Computed values

- clean C54-TiSi$_2$(001), reaction HfCp2Cl2 → Hf(C5H5)Cl2* + C5H5* (with further changes of bonds; HfCp2Cl2 = dichlorobis(cyclopentadienyl)hafnium), 1.57 nm² cell: r2SCAN+rVV10 (remark: other bonds change too; the saddle may be that of another motion; the slab has a lower form) smallest of the 5 scissile hafnium–carbon bond distances at the transition state 2.80 Å, longest hafnium–carbon distance in the transition state among the 5 such bonds broken in the reaction 4.76 Å, lower limit on the imaginary-mode wavenumber at the TS 43 cm⁻¹, ZPE correction to the transition-state energy, relative to the separated reactants -0.07 eV
- TiN (100), bare, reaction Hf(MeCp)2Me(OMe) → Hf(MeCp)2(OMe)* + Me* (Hf(MeCp)2Me(OMe) = methoxo(methyl)bis(methylcyclopentadienyl)hafnium), 1.16 nm² cell: r2SCAN+rVV10 (remark: crowded by its periodic images) Hf–C separation at the saddle point for the bond that breaks 3.99 Å, lower limit on the imaginary-mode wavenumber at the TS 232 cm⁻¹, ZPE correction to the transition-state energy, relative to the separated reactants 0.01 eV